- beta-SiC (110), 6.2 Å layer with hydrogen surface passivation: PBE+D3(BJ) calculated E$_{gap}$ 2.44 eV; vs measured: bulk SiC (cubic, F-43m): band gap = 2.42 eV